First-principles data

rev-vdW-DF2 predicts that Ru(acac)2(CO) adsorbed on Ru(0001) (acac: acetylacetonate) has a net Bader charge on the adsorbate of -1.10 e, a work function change on adsorption (one adsorbate per 1.59 nm²) of -1.04 eV and a highest harmonic wavenumber of the adsorbate of 3061 cm-1.
rev-vdW-DF2 predicts that adsorbed CN on Mo(110) has a net Bader charge on the adsorbate of -1.36 e, a work function change on adsorption (one adsorbate per 1.12 nm²) of 0.07 eV and a highest harmonic wavenumber of the adsorbate of 1318 cm-1.
r2SCAN+rVV10 predicts that benzaldehyde adsorbed on amorphous SiO2 with 4.1 F per nm² (coverage 0.69 per nm², intact) (remark: one small patch, and a learned potential made the glass; the surface is metastable, as it has a lower form) has a net Bader charge on the adsorbate of 0.02 e and a vacuum level shift on adsorption of -0.52 eV.
rev-vdW-DF2 gives CCHCHCHCCHCHC on the (111) surface of rhodium precovered with 4.0 nitrogen atoms per nm² (1.01 nm² cell) (remark: the layer rearranges into a higher form than its reference, and a lower one may exist) a net Bader charge on the adsorbate of -0.65 e, a work function change on adsorption of -1.11 eV and a highest harmonic wavenumber of the adsorbate of 3084 cm-1.